formula, space group, theory, shear elastic modulus [GPa], Young's modulus of elasticity [GPa]
orthorhombic Ge2 Sn1, "Imma, orthorhombic", r²SCAN, 38, 93